Computed values

| Compound | Functional | Remark | Barrier height Φ_Bn [eV] | Barrier height Φ_Bp [eV] |
|---|---|---|---|---|
| ScNi2(100)/InBr(010) contact | r²SCAN+rVV10 with HSE06 band edges | this method failed a lab check: a barrier's change between two metals on one substrate | 0.527 | 0.779 |